Computed values

Formula & System & Theory & Remark & Result \\
\hline
clean RuAl(110) surface & Cl atom (bonded to Al and 2 Ru of the surface; one of 3 alike) of reacted Si2Cl6 (split into Cl3Si2 (on Ru) and 3 × Cl (on Al and Ru)), θ = 1.00 nm⁻² & r2SCAN ΔSCF on r2SCAN+rVV10 geometries & not checked against measurements; other products may be lower & Cl 2p3/2 binding energy shift relative to Cl bonded to Si in gas-phase Si$_2$Cl$_6$ (work function of the adsorbate-free surface added) -2.72 eV; ΔBE_initial(Cl 2p3/2) vs. Cl bonded to Si in Si$_2$Cl$_6$(g), with Φ of the adsorbate-free surface added 0.32 eV; Cl 2p3/2 final-state shift (screening part only) vs. Si-bonded Cl in Si$_2$Cl$_6$(g), after adding the adsorbate-free surface work function -3.04 eV \\
am-SiO$_2$ with a surface concentration of 4.1 Si-CH$_3$ moieties per nm² & Cl atom (in BCl2; bonded to B; one of 2 alike) of reacted BCl3 (split into CH3BCl2 (with CH3 from the slab, with no bond to the surface) and Cl (on Si)), θ = 0.69 nm⁻² & HSE06 ΔSCF on r2SCAN+rVV10 geometries & not checked against measurements; one small patch, and a learned potential made the glass; other products may be lower & Cl 2p3/2 binding energy shift relative to Cl bonded to B in gas-phase BCl$_3$ -1.50 eV \\
Si(111), with one H on each top Si atom & Cl atom (bonded to Si of the surface; one of 2 alike) of reacted Cl2 (split into 2 × Cl (on Si)), coverage 0.87 per nm² & r2SCAN ΔSCF on r2SCAN+rVV10 geometries & not checked against measurements; other products may be lower & Cl 2p3/2 core-electron binding energy shift (ΔCEBE) relative to Cl bound to Cl in an isolated Cl$_2$ molecule -4.32 eV; Cl 2p3/2 BE shift due to initial-state effects (reference: Cl attached to one Cl in an isolated Cl$_2$ molecule) -1.75 eV; final-state effect on the chlorine 2p3/2 core-level shift from chlorine bonded to another Cl atom in an isolated Cl$_2$ molecule -2.57 eV \\
bare Ir(111) & Cl atom (in BCl2; bonded to B, and to Ir of the surface) of the adsorbed product of the step BCl3 → BCl2* + Cl*, coverage 0.98 per nm² & RPBE ΔSCF on r2SCAN+rVV10 geometries & not checked against measurements; the product may have lower forms & Cl 2p3/2 binding energy shift relative to Cl bonded to B in gas-phase BCl$_3$ (work function of the adsorbate-free surface added) -2.76 eV \\
(0001)-oriented β-Si$_3$N$_4$ with surface concentrations of 6.0 × 10¹⁴ NH$_2$/cm² and 6.0 × 10¹⁴ NH/cm² & Cl atom (bonded to Nb; accepting 2 H bonds from N; one of 5 alike) of intact adsorbed NbCl5, θ = 0.67 nm⁻² & r2SCAN ΔSCF on r2SCAN+rVV10 geometries & not checked against measurements; less sure, as electrons probably drifted into a level that the hole pulls down & Cl 2p3/2 CLS (ref. Cl bonded to Nb in NbCl$_5$ gas, heavy-neighbour distance 2.32 Å) -2.36 eV; final-state (screening) part of the Cl 2p3/2 shift (relative to Cl bonded to Nb in gaseous NbCl5, 2.32 Å from its heavy neighbour) -1.06 eV \\
pristine α-Al$_2$O$_3$(0001) & Cl atom (in Cl3Hf; bonded to Hf, and to Al of the surface; Cl-Hf 2.60 Å, Cl-surface Al 2.24 Å) of the adsorbed product of the step HfCl4 → HfCl3* + Cl*, θ = 0.73 nm⁻² & PBEsol ΔSCF on r2SCAN+rVV10 geometries & not checked against measurements; the product may have lower forms & Cl 2p3/2 binding energy shift relative to Cl bonded to Hf in gas-phase HfCl$_4$ -1.37 eV \\
bare Mo(110) & Cl atom (bonded to 3 Mo of the surface; one of 3 alike) of reacted MoOCl4 (split into ClMoO (on Mo) and 3 × Cl (on Mo)), coverage 0.89 per nm² & PBEsol ΔSCF on r2SCAN+rVV10 geometries & not checked against measurements; other products may be lower & Cl 2p3/2 binding energy shift relative to Cl bonded to Mo in gas-phase MoOCl$_4$ (work function of the adsorbate-free surface added) -1.68 eV \\
(2×2)-O_hcp/Ru(0001) at θ_O = 0.25 & Cl atom (bonded to Si) of intact adsorbed SiMe2Cl2, θ = 0.99 nm⁻² & RPBE ΔSCF on r2SCAN+rVV10 geometries & not checked against measurements; at best metastable, as a reacted form is lower; the hole is probably overscreened in this small cell; a charge-transfer final state, so the main line may lie higher & core-level Cl 2p3/2 binding-energy shift (relative to Cl bonded to Si in gaseous SiMe2Cl2, after adding the adsorbate-free surface's work function) -0.52 eV \\